We ran GGA-PBEsol on rock salt gallium(II) telluride(001) surface (film 14.5 angstroms in thickness) (remark: doubtful) and found that its work function is 4.61 eV.
We ran OFR2 on a neutral Bi vacancy in InSnBi [P3m1] (27-atom cell) and found that its density of states within about 0.4 eV of the Fermi level is 0.543 states/eV per atom.
We ran TM on a slab cut parallel to the (001) plane of trinickel phosphide (thickness: approx. 10 Å) and found that its work function is 4.21 eV.
When a neutral La antisite on the Ni site (site 2 of 3) in ordered LaNi2Ge0.5Si1.5 [P-4m2] (pure-element reservoirs, 30-atom supercell) is calculated with r²SCAN, the formation energy is 3.04 eV.
When Cu2SnP2(10-11) surface [P-3m1] (film 8.8 angstroms in thickness) is calculated with r²SCAN, the mean distance to the nearest neighbour is 2.373 Å, the distance between the film's outermost nuclei is 6.627 Å and the shortest distance between two atoms is 2.262 Å.
When Zn at the Au position (next to 7 In and 1 Sb) in Au3In4Sb2 [P3m1] (on 1 of 12 sublattice sites) is calculated with r2SCAN+rVV10, the density of states within about 0.4 eV of the Fermi level is 0.322 states/eV per atom.
When Ga5As3Te3 [Pmm2] is calculated with r²SCAN, the lattice constant a is 4.082 Å, the lattice constant b is 12.30 Å and the lattice constant c is 5.819 Å.
We ran r2SCAN+D3(BJ)-ATM on the (100) surface of TiSiSb [P4/nmm] (5.4 Å film) and found that its surface energy is 1.77 J/m².
We ran HISS on I at the Te position (site 2 of 2) in a sheet of ordered MoS1.4Se0.2Te0.4 (16.7% I substitution) and found that its calculated gap between filled and empty levels is 1.095 eV, its net spin moment of the cell is 1 μB and its largest spin moment on one atom is 0.701 μB.
When a neutral S vacancy (site 2 of 6) in TiSnS3Se [P3m1] (36-atom cell, from the pure elements) is calculated with r2SCAN+rVV10 (remark: doubtful: it includes the strain energy of another functional's geometry), the formation energy is 2.01 eV.
When Mn2Fe5Co [P3m1] is calculated with GGA-PBEsol, the elastic constant C33 is 645.2 GPa, the elastic constant C44 is 177.5 GPa, the Poisson's ratio (Hill average) is 0.253, the longitudinal speed of sound in a polycrystal is 7.800 km/s, the transverse speed of sound in a polycrystal is 4.485 km/s and the elastic Debye temperature is 689.9 K.
We ran HSEsol on GeSeTe [I212121] and found that its calculated band gap is 0.92 eV.
When RbEuS2(11-20) surface [R-3m] (film 4.1 angstroms in thickness) is calculated with HISS, the net magnetic moment is 1.50 μB per atom.
When MnCo4Al5 [P4/mmm] is calculated with vdW-DF-C09, the calculated band gap is 0.00 eV.
We ran HSEsol on GdRu2B2(010) surface [Fddd] (film 4.4 angstroms in thickness) (remark: doubtful: it includes the strain energy of another functional's geometry) and found that its surface energy is 2.25 J/m².
We ran r²SCAN on a neutral Sn monovacancy (7-fold site) in Rh3Sn7 [Im-3m] (in the tin-rich limit, using a cell of 40 atoms) (remark: doubtful) and found that its formation energy is 0.39 eV.
We ran GGA-PBEsol on the (110) surface of IrCoGe2 [P4/mmm] (8.2 Å film) and found that its mean distance to the nearest neighbour is 2.465 Å, its distance between the film's outermost nuclei is 6.460 Å and its shortest distance between two atoms is 2.319 Å.
We ran rev-vdW-DF2 on Mo2VSe5Te [Cm] and found that its density of states within about 0.4 eV of the Fermi level is 0.417 states/eV per atom, its spin polarisation near the Fermi level is -7.11 % and its largest spin moment on one atom is 0.415 μB.
When the (100) surface of CaAlSiN3 [P21] (14.7 Å film) is calculated with r2SCAN+D3(BJ), the ionization potential is 3.75 eV.
When Cd at the Cu position in AgCu2O4 [C2/c] (on 1 of 8 sublattice sites) is calculated with HISS+SOC, the density of states within about 0.4 eV of the Fermi level is 0.222 states/eV per atom.
When B at the C position (site 8 of 8) in HfNbV2C4 [R3m] (4.17% B substitution) is calculated with r2SCAN+D3(BJ), the density of states within about 0.4 eV of the Fermi level is 0.387 states/eV per atom.
When ordered ZrAuAl0.5Ga0.5 [P-4m2] is calculated with LDA, the mean electron effective mass is 0.35 electron masses.
We ran r²SCAN on Al2In2NPAs2 [Pmm2] and found that its formation energy is -0.41 eV per atom.
We ran v2-sregTM on the (110) surface of HfPdNi [I4mm] (9.3 Å film) and found that its work function is 4.35 eV.